Y on Al's site next to a vacancy of Al in wurtzite AlN (space group P63mc) (charge -2, spin 1/2, about Cs symmetry, nucleus: Al with 5 N at 1.86 to 2.23 Å, 1.86 Å from the atom with the most spin) was studied in r2SCAN on HSE06 geometries (remark: the isotropic part lacks core polarization), where its ²⁷Al isotropic hyperfine coupling constant equals -32.1 MHz and its axial part b of the aluminum-27 hyperfine interaction (A∥ = A_iso + 2b) equals 0.55 MHz.